SrLaMnNbO6 [Pc], ion: H, by: interstitial, directions: 1
functional: a learned potential (on structures that it relaxed and DFT didn't)
lowest barrier to long-range interstitial H migration from a machine-learned interatomic potential: 0.633 eV